First-principles data

When Al on Si's site next to interstitial H in 3C-SiC [F-43m] (in its lowest form at each charge) is calculated with DFT-r2SCAN (remark: not checked against measurements), the relaxation volume ΔV_rel of the 0 charge state is 6.1 Å³, the minimum dE_f/dε over defect orientations for biaxial tensile strain in the (001) plane, charge state 0 is -134 meV/%, the (dE_f/dε_∥)_max over orientations, (001) biaxial strain, tension positive, q = 0 is -81 meV/%, the dE_f/dε for uniaxial stress ∥ [110] (ε > 0 in tension, q = 0, min. over orientations) is -91 meV/% and the rate of change of the formation energy with uniaxial-stress tensile strain along [110], q = 0, highest value over orientations is -21 meV/%.